Simulation summary

Q: What does DFT-HSE06 give for near-interface V_Ge in a SiO2/Si0.75Ge0.25(001) stack (Si0.75Ge0.25 strained to the Si lattice) (d_int = 2.1 Å in Si0.75Ge0.25 (interface #1), 1NN shell: 1 Ge, 3 Si) (remark: one site in one model; a metastable level; a lower state of another sort isn't counted; this method missed its lab check)?
A: The Franck–Condon (vertical) charge transition level, -1 → -2, above the Si0.75Ge0.25 valence band edge is 1.05 eV, the structural relaxation energy after vertical charging, q = -1 to q = -2 is 0.29 eV, the Franck–Condon (vertical) charge transition level, -2 → -1, above the Si0.75Ge0.25 valence band edge is 0.44 eV, the structural relaxation energy after vertical charging, q = -2 to q = -1 is 0.31 eV and the total mass-weighted displacement, -1/-2 is 2.7 amu^½ Å.

Q: What does DFT-HSE06 give for a Si vacancy near the interface of pseudomorphic Si0.75Ge0.25 on Si(001) (4.8 Å into the Si from interface 1, at a site bonded to 4 Si) (remark: one site in one model; one charge is only metastable; this method missed its lab check)?
A: The Franck–Condon (vertical) charge transition level, +2 → +1, above the Si0.75Ge0.25 valence band edge is -0.07 eV, the structural relaxation energy after vertical charging, q = +2 to q = +1 is 0.12 eV and the total mass-weighted displacement, +2/+1 is 4.2 amu^½ Å.